Within DFT-HSE06, Na6TiI8 (R-3m) is found to have a maximum magnitude of the atomic-sphere moment μ(Ti) of 1.73 μB. Within DFT-HSE06, Li4Mn3V(PO4)4 (Pm) is found to have a maximum magnitude of the atomic-sphere moment μ(Mn) of 4.25 μB and a maximum magnitude of the atomic-sphere moment μ(V) of 2.29 μB.